Computed values

DFT (PBEsol) run on trigonal AlInScN3 in P3m1, pressurized to 2 GPa finished: volume = 10.6 Å3/atom
DFT (PBEsol) run on Ba5Mg in P4/mmm finished: volume = 52.1 Å3/atom
r2SCAN meta-GGA run on monoclinic CoAgSe2 in C2/m finished: volume = 20.1 Å3/atom
r2SCAN+rVV10 run on cubic Al2Ru in Fm-3m finished: volume = 16.4 Å3/atom
r2SCAN meta-GGA run on tetragonal Ni2PdCoN in P4/mmm (remark: not the ground state; doubtful) finished: volume = 10.8 Å3/atom
vdW-DF2 run on monoclinic Mg3PBr3 in Pm finished: volume = 31.0 Å3/atom
r2SCAN meta-GGA run on Sr2ZnTe2F2 in P-4m2, +3.6% biaxial strain in the (100) plane finished: volume = 25.3 Å3/atom
LAK run on orthorhombic BeCaBaN2 in Cmcm finished: volume = 18.1 Å3/atom
r2SCAN meta-GGA run on cubic GaBa2SbO6 in Fm-3m finished: volume = 13.1 Å3/atom
SCAN run on cubic GaInPd2 in Fm-3m finished: volume = 15.9 Å3/atom
DFT (PBEsol) run on tetragonal MgAgSr2 in P4/mmm finished: volume = 31.6 Å3/atom
DFT (PBEsol) run on rhombohedral Ga2In2P3Sb in R3m finished: volume = 24.8 Å3/atom
rVV10 run on monoclinic Ti2ZrS3H3Br3 in Cm finished: volume = 16.9 Å3/atom
HSE06 hybrid DFT run on tetragonal ZnCdSrSi2 in I-4m2 finished: volume = 21.1 Å3/atom
PET-OMat-S (machine-learned potential) run on monoclinic BiLu2AsO8 in C2, +1.2% biaxial strain parallel to (001) (remark: doubtful: the cells may differ in a second way, such as a distortion that only some of them made, so their differences needn't come from the stated change) finished: volume = 12.4 Å3/atom
r2SCAN-L run on MnIrCoGe in F-43m, at 6 GPa finished: volume = 12.8 Å3/atom
DFT (PBEsol) run on triclinic Ge4RuP4 in P1, -1.5% biaxial strain parallel to (001) finished: volume = 17.6 Å3/atom
GFN1-xTB (tight binding) run on tetragonal GeSi3 in P-4m2, pressurized to 3 GPa finished: volume = 21.8 Å3/atom
DFT-LDA run on trigonal LuLi3As2 in P-3m1 finished: volume = 15.9 Å3/atom
DFT-LDA run on trigonal PtZrHfSe6 in P3m1, +1% biaxial strain parallel to (0001) finished: volume = 22.5 Å3/atom
HSE06 hybrid DFT run on BaCo2F6 in P-31m, +0.8% uniaxial strain along [11-20] finished: volume = 15.9 Å3/atom
HISS run on monoclinic AlLaSeS in Pm, +1.6% biaxial strain parallel to (001) finished: volume = 24.1 Å3/atom
r2SCAN+rVV10+SOC run on Mg2SnPbS2Se2 in Cm, -1% uniaxial strain along [001] finished: volume = 22.7 Å3/atom
MACE-MPA-0 (machine-learned potential) run on cubic SnAu4Ag in F-43m finished: volume = 20.5 Å3/atom
SCAN+rVV10 run on hexagonal Ca3BSbO3 in P6_3/mmc finished: volume = 18.1 Å3/atom
r2SCAN meta-GGA run on monoclinic HfCd2O4 in C2/m, +0.75% biaxial strain parallel to (001) finished: volume = 13.7 Å3/atom
DFT (PBEsol) run on tetragonal IrV2Ti2 in I4/mmm finished: volume = 14.1 Å3/atom
r2SCAN+SOC run on trigonal La3Te2S in P-3m1, pressurized to 6 GPa finished: volume = 28.8 Å3/atom
r2SCAN+rVV10 run on orthorhombic Mn2MgO3 in Immm (remark: not the ground state) finished: volume = 10.4 Å3/atom
DFT (PBEsol) run on hexagonal RhSrSb in P6_3/mmc finished: volume = 25.8 Å3/atom
r2SCAN meta-GGA run on tetragonal Sn3AlSr in I4mm finished: volume = 28.7 Å3/atom
HISS run on orthorhombic Pt2W in Immm, pressurized to 12 GPa finished: volume = 14.4 Å3/atom